At the DFT (PBE) level, Ga3InP4 (space group P3m1, trigonal) shows a Debye temperature Θ_D from the average sound velocity of 378.3 K. At the DFT (PBEsol) level, AlO3Sc (space group Imma, orthorhombic) shows a Debye temperature Θ_D from the average sound velocity of 729.3 K and a harmonic average of the effective mass of holes over crystal directions of 1.227 m_0. According to DFT (PBEsol), Al2NiRh (space group P4/mmm, tetragonal) has a Debye temperature Θ_D from the average sound velocity of 496.7 K. According to PET-MAD-S 1.6 (machine-learned potential), B3GaP4 (space group Cm, monoclinic) has a Debye temperature Θ_D from the average sound velocity of 780.5 K. At the PET-OMAD-S (machine-learned potential) level, In3GaAs3Sb (space group Pm) shows a Debye temperature Θ_D from the average sound velocity of 227.1 K. At the DFT (PBEsol) level, BiCa2NbO6 (space group Amm2, orthorhombic) (keeping the Sr2BiNbO6 lattice) shows a Debye temperature Θ_D from the average sound velocity of 239.8 K. According to DFT (PBEsol), AlIn3N4 (space group P3m1, trigonal) has a Debye temperature Θ_D from the average sound velocity of 430.5 K. According to SevenNet-0+D3(BJ) (machine-learned potential), MgMnSe2 (space group P-4m2, tetragonal) has a Debye temperature Θ_D from the average sound velocity of 193.5 K.